Simulation summary

Formula, Case, Method, Remark, Enthalpy at 298 K relative to the separated reactants [kJ/mol]
pre-reactive complex for the protonolysis reaction RuF5 + H2O2 → Ru(OOH)F4 + HF in the gas phase, quartet, PW6B95-D3(BJ)//ωB97X-D3(BJ), not checked against measurements, -61.2
"post-reactive complex for TaHF4 + SiH4 → TaH2F3 + SiH3F (ligand exchange, gas phase)", singlet, PBE0-D3(BJ)//ωB97X-D3(BJ), not checked against measurements, 37.6
pre-reactive complex for the protonolysis reaction CoCl2 + H2O2 → Co(OOH)Cl + HCl in the gas phase, quartet, PBE0-D3(BJ)//ωB97X-D3(BJ), not checked against measurements, -73.5
the product complex of the gas-phase ligand exchange SiH2I2 + Al(N(CH3)2)3 → SiHI2N(CH3)2 + AlH(N(CH3)2)2, singlet, r2SCAN-D4//ωB97X-D3(BJ), not checked against measurements, -74.8
the reactant complex of the gas-phase protolysis W((CH3)3CN)2(N(CH3)2)2 + CH3OH → W((CH3)3CN)2(N(CH3)2)(CH3O) + HN(CH3)2, singlet, r2SCAN-D4//ωB97X-D3(BJ), not checked against measurements, -28.1
the reactant complex of the gas-phase protolysis Sc(Me-amd)Cp2 + HCl → Sc(Me-amd)CpCl + CpH, "singlet; Me-amd: N,N'-dimethylacetamidinate", PW6B95-D3(BJ)//ωB97X-D3(BJ), not checked against measurements, -32.2
the reactant complex of the gas-phase silylation SnCl2 + SiH2Cl2 → Sn(SiHCl2)Cl + HCl, singlet, PBE0-D3(BJ)//ωB97X-D3(BJ), not checked against measurements, -28.9
the product complex of the gas-phase protolysis Ni(CH2CHCH2)Cp + (CH3)3CNH2 → Ni((CH3)3CNH)Cp + CH3CHCH2, singlet, PBE0-D3(BJ)//ωB97X-D3(BJ), not checked against measurements, 33.2
product complex of the gas-phase silylation V(N(CH3)2)4 + SiH4 → V(N(CH3)2)3(SiH3) + HN(CH3)2, doublet, PBE0-D3(BJ)//ωB97X-D3(BJ), not checked against measurements, 48.9
product complex of the gas-phase abstraction Cu(dmap)2 + OH → Cu(CH3N(CH2)CH2CH(CH3)O)(dmap) + H2O, singlet; dmap: 1-dimethylamino-2-propoxide, PBE0-D3(BJ)//ωB97X-D3(BJ), not checked against measurements, -216.9
product-side complex on the gas-phase silylation pathway from ZrF4 + SiHCl3 to Zr(SiCl3)F3 + HF, singlet, PW6B95-D3(BJ)//ωB97X-D3(BJ), not checked against measurements, 151.9
the product complex of the gas-phase protolysis Mo(CH3O)2F4 + CH3OH → Mo(CH3O)3F3 + HF, singlet, ωB97M-V//ωB97X-D3(BJ) (ωB97X-V for some structures), not checked against measurements, -38.1